First-principles data

* unmodified cobalt (0001), ordered monolayer of the alkyne C10H18 (R-C≡CH → RCC* + ½ H2, R = octyl), areal density 3.81 nm⁻², 1-molecule supercell: BEEF-vdW on rev-vdW-DF2 geometries (remark: not checked against measurements; uncertain by about 0.2 μB) ΔM_spin of the FM slab upon adsorption -1.2 μB per molecule